Q: What does r²SCAN with HSE06 band edges give for a ZrIr3/aluminum antimonide (001) Schottky junction (remark: this method failed its lab check)?
A: The φBn is 0.89 eV and the φBp is 0.68 eV.

Task: estimate the r²SCAN+rVV10 result for P21/m hafnium triselenide (001) on Pm-3m lanthanum aluminate (110).
Answer: interface separation energy 0.45 J/m2, shortest interfacial contact distance 3.32 angstrom and interfacial dipole -0.37 eV

Q: What does r2SCAN meta-GGA give for Hf3Mo on a hafnium oxide substrate (remark: a learned potential made the glass)?
A: The vacuum work function of the electrode cleaved from the insulator is 3.583 eV and the work per unit area to separate the interface without relaxation is 3.585 J/m2.

Task: estimate the r²SCAN with HSE06 band edges result for a Sc3In/aluminum nitride (000-1) Schottky junction (remark: this method failed its lab check).
Answer: φBn 0.78 eV and φBp 4.83 eV

Task: estimate the r²SCAN with HSE06 band edges result for an YPb3/F-terminated diamond(111) Schottky junction (remark: this method failed its lab check).
Answer: φBn 0.30 eV and φBp 5.00 eV

Task: estimate the r²SCAN with hybrid band edges result for an Al0.8Nb0.2O1.7/gallium nitride stack (remark: a learned potential made the glass; this method failed a lab check: barrier for electrons).
Answer: conduction band discontinuity (Al0.8Nb0.2O1.7 relative to GaN) 2.106 eV

Task: estimate the r²SCAN+rVV10 with dielectric-dependent hybrid r²SCAN band edges result for P-4m2 HgCdTe2(112) [zincblende (110)] on I-42d ZnSnSb2(110), fit 4 (remark: not checked against measurements).
Answer: valence band lineup (HgCdTe2 measured from ZnSnSb2) -0.49 eV and conduction band lineup (HgCdTe2 measured from ZnSnSb2) -0.32 eV

Q: What does r²SCAN+rVV10 give for Fm-3m scandium monoselenide (100) on Fm-3m germanium telluride (100)?
A: The shortest interfacial contact distance is 2.81 angstrom and the interfacial dipole is -0.61 eV.

Q: What does r²SCAN+rVV10 give for palladium(111) bonded to lithium phosphate (010) (lithiophosphate type) (remark: this method failed a lab check: a work of adhesion's change between two substrates)?
A: The work of interfacial separation per unit area is 0.75 J/m2, the adhesion energy Wad (capped at twice the metal's surface energy) is 0.75 J/m2 and the contact angle is 127 degrees.

Task: estimate the r²SCAN+rVV10 result for P6/mmm LaGa2(10-11) on Imma SiB3(010) (remark: this method failed a lab check: work of separation).
Answer: interface separation energy 2.19 J/m2

Q: What does r2SCAN meta-GGA give for a ScPt/AlGaN2(0001) Schottky junction?
A: The interfacial energy γ is 0.51 J/m2.

Q: What does r2SCAN meta-GGA give for a palladium/gallium arsenide (100) Schottky junction?
A: The interfacial energy γ is -1.18 J/m2.